Computed values

According to HSE06, the (10-10) surface of LaScNi2Ga2 in P-3m1 (7.4 Å film) (remark: doubtful: the cells may differ in a second way, such as a distortion that only some of them made, so their differences needn't come from the stated change) has a work function of 3.13 eV.